Crystal	System	Functional	Remark	Result
AlN(10-10), with one NH2 on each top Al and one H on each top N	reaction N-AlMeCl* + NH2 → N-AlCl(NH2)* + Me (ligand's substitution by a radical; following N-H* + AlMe2Cl → N-AlMeCl* + CH4; the grafted Al is bonded to one N and one NH2 of the surface), 0.93 nm² cell	rev-vdW-DF2//r2SCAN+rVV10	not checked against measurements	reaction energy from separated reactants to separated products -1.15 eV; relative energy of the adsorbed product state before desorption (separated reactants = 0) -1.35 eV; desorption energy of the gas-phase product 0.20 eV
clean GaN(10-10) apart from one Si atom occupying the nearest like top-layer site not bonded to the site	reaction H* + H* → H2(g) (recombinative desorption) at two bonded surface atoms (Ga-H and N-H), surface cell area 1.32 nm²	RPBE//r2SCAN+rVV10	not checked against measurements	reaction energy ΔEr to the isolated products 1.57 eV; energy change of reaction up to the adsorbed products 1.62 eV; desorption energy of the gaseous product -0.05 eV
CH2C(CH)CH2* → CH2CCH* + CH2* on Al-terminated Ni2Al3(10-11)	-	rev-vdW-DF2	not checked against measurements	reaction energy with each species adsorbed separately -0.02 eV
reaction Hhfac* → hfac* + H* on Al/Cu-terminated η2-CuAl(001) (axes b < c < a)	Hhfac: hexafluoroacetylacetone (enol), hfac: hexafluoroacetylacetonate	r2SCAN+rVV10//rev-vdW-DF2	not checked against measurements	reaction energy with each species adsorbed separately -0.17 eV
the reaction N2O* → NO* + N* on Ru(0001) precovered with 5.9 Cl per nm²	1.02 nm² cell	r2SCAN+rVV10//rev-vdW-DF2	not checked against measurements	reaction energy with each species adsorbed separately -2.01 eV
carbon-depositing step CH3C* → CH3* + C* on aluminum-terminated NiAl(100)	-	r2SCAN+rVV10//rev-vdW-DF2	not checked against measurements	reaction energy with each species adsorbed separately -0.79 eV
(100)-oriented Si0.5Ge0.5 with a 2×1 surface whose dimer atoms each carry one F	etch step (*Ge)(*GeF)(*Si)SiF + H(g) → (*GeF)(*Si)SiHF + *Ge• (H• breaking the Si-Ge back bond, from the Si side), at a site with one Si that starts bonded to F at 1.59, Si at 2.35, Ge at 2.39 and Ge at 2.47 Å, whose 2.39 Å bond breaks, 1.22 nm² cell	RPBE//r2SCAN+rVV10	not checked against measurements; one random arrangement of the alloy	product energy relative to the separated reactants -1.10 eV
reaction TiO(CH3CH(CH3)O)2* → Ti(CH3CH(CH3)O)2* + O* on N/Ti-terminated TiN(100)	-	rev-vdW-DF2	this method puts whole depositions too far uphill	reaction energy with each species adsorbed separately 1.83 eV
reaction cyclo[CH2CH2CHCHCH]* → CpH* + H* on Al-terminated D023-ZrAl3(110)	-	rev-vdW-DF2	not checked against measurements	reaction energy with each species adsorbed separately 0.27 eV
surface reaction cyclo[CH2CH2CH2CH2CH]* → cyclo[CH2CH2CH2CHCH]* + H* over the Si-terminated (110) plane of Mo5Si3	-	r2SCAN+rVV10//rev-vdW-DF2	not checked against measurements	reaction energy with each species adsorbed separately -0.65 eV
reaction SiCH3* → CH3* + Si* on Ni/Si-terminated NiSi(010) (axes b < a < c)	-	rev-vdW-DF2	not checked against measurements	reaction energy with each species adsorbed separately 0.02 eV
reaction CH2CH2I* + O* → CH2ICH* + OH* on the W(110) surface	-	rev-vdW-DF2	not checked against measurements	reaction energy with each species adsorbed separately 1.03 eV